Calculated properties

At the r2SCAN level, CuHgZnGaTe4 (I-4) shows a volume of 29.5 Å³/atom.
According to r²SCAN+rVV10, orthorhombic Ta2Nb4GaAl3 (Amm2, #38) has a volume of 16.8 Å³/atom.